formula; symmetry; system; theory; remark; surface energy [J/m²]
orthorhombic Ag2SeO4; Fddd, no. 70; (010) face; r2SCAN; -; 0.34
cubic Y2RuAl; Fm-3m, no. 225; (110) face; r2SCAN; -; 1.25
monoclinic La2CrRuO6; P21/c, no. 14; (11-1) face; r2SCAN; -; 1.59
chalcopyrite CdSnP2; -; (103) face; r2SCAN; -; 0.73
monoclinic Ti5Al11; C2/m, no. 12; (001) face; r2SCAN; -; 1.33
WAlB; Cmcm; (150) surface; r2SCAN; -; 2.20
rhombohedral KNdTeSe; R3m, no. 160; (10-17) face; r2SCAN+rVV10; -; 0.49
rhombohedral Cd(NH3)F2; R3m, no. 160; (10-11) face; r2SCAN; perhaps lowered by a distortion; 0.32
orthorhombic SrMg2AlN3; Pnnm, no. 58; (010) face; r2SCAN; may be polar; 2.85
Y5Co4Ga3; Pm; (10-1) surface; r2SCAN; -; 1.05
orthorhombic Ni2PtIrO8; Cmm2, no. 35; (010) face; r2SCAN; -; 1.09
orthorhombic HoErB8; Cmmm, no. 65; (201) face; r2SCAN+rVV10; -; 2.36
TaNb2B6; P6/mmm; (11-21) surface; r2SCAN; -; 1.78
trigonal Sc2C; P-3m1, no. 164; (0001) face; r2SCAN; -; 0.97
tetragonal Ag15Sn2P15N32; I-4, no. 82; (110) face; r2SCAN; may be polar; 1.48
orthorhombic TiTaFeCoAs2; Pmn21, no. 31; (010) face, without spin polarization; PBEsol; -; 2.24
trigonal Co5Si; P-3m1, no. 164; (0001) face; r2SCAN; -; 2.39
beta-UO2(OH)2; -; (001) face; r2SCAN+rVV10; -; 0.32
Ti6ON; P-31c; (11-22) surface; r2SCAN; -; 2.01
rhombohedral Ca4Ga6O12(O2); R3m, no. 160; (21-31) face; r2SCAN; -; 1.15
Sr16Ge3As2Te7; P1; (10-1) surface; r2SCAN+rVV10; -; 0.68
tetragonal V6WRu; I4/mmm, no. 139; (211) face; r2SCAN; -; 3.29
InCl; Pm-3m; (100) surface; r2SCAN+rVV10; may be polar; 0.77
C40 CrSi2; P6222, no. 180; (0001) face, without spin polarization; r2SCAN; -; 2.00